DFT results

Compound & Space group & System & Functional & Remark & Result \\
\hline
Al$_{4}$InAsPSb$_{3}$ & P1, #1 & - & HSE06 hybrid DFT & - & volume 26.9 Å³ per atom \\
Al$_{3}$SiCP$_{2}$N & Pm, #6 & 62% unlike-species pairs, Pm ordering & DFT (PBEsol) & - & volume 14.6 Å³ per atom \\
CdZnTe$_{2}$ & P$\bar{4}$m2, #115 & ε_[110] = +1.5%, uniaxial & r2SCAN-L & - & hole effective mass (harmonic mean over directions) 0.235 m0 \\
C$_{28}$H$_{14}$F$_{2}$N$_{4}$ & P$\bar{1}$, #2 & - & DFT-LDA & doubtful: it includes the strain energy of another functional's geometry & enthalpy of formation -0.04 eV per atom \\
SnZr$_{2}$SSe$_{5}$ & Cm, #8 & - & r2SCAN+D3(BJ) & - & theoretical energy gap 0.23 eV \\
NbAlPb$_{2}$O$_{6}$ & Fm$\bar{3}$m, #225 & - & DFT-LDA & - & hole effective mass (harmonic mean over directions) 0.433 m0 \\
C$_{7}$H$_{10}$O$_{5}$ & P1, #1 & at a pressure of 2 GPa & optB88-vdW & - & theoretical direct gap E$_{g}$,dir 4.877 eV \\
Ni3Fe & Pmmn & -1% biaxial strain in the (001) plane & DFT (PBEsol) & - & cell parameter a 3.957 Å; b-axis lattice constant 4.889 Å; c lattice constant 4.325 Å; density 9.205 g/cc; average nearest-neighbor distance ⟨d$_{NN}$⟩ 2.433 Å; minimum first-shell distance around Ni 2.430 Å \\
In$_{3}$Ru & P4$_{2}$/mnm, #136 & (110)-plane biaxial strain: +1% & WC & - & theoretical direct gap E$_{g}$,dir 0.482 eV \\
CrV$_{2}$TiC$_{4}$ & R3m, #160 & (0001)-plane biaxial strain: +0.75% & vdW-DF2 & - & theoretical energy gap 0.00 eV \\
AlB5N6 & P3m1 & -3.6% biaxial strain in the (10-10) plane & r2SCAN meta-GGA & - & volume 6.2 Å³ per atom \\
InFe$_{3}$ & Pm$\bar{3}$n, #223 & in the Fe$_{3}$Cd lattice & DFT-LDA & - & DOS within ~0.2 eV of E$_{F}$ 0.654 states/eV per atom; spin polarization P close to the Fermi level -31.54 %; maximum atom-resolved spin moment 2.357 Bohr magnetons \\